DFT results

CoF6Sn [#148]
functional: r²SCAN+rVV10
largest local magnetic moment (spin contribution): 2.708 μ_B

Cd2MnHgTe4 [Pmm2]
functional: rMS-RPBEl
largest local magnetic moment (spin contribution): 4.349 μ_B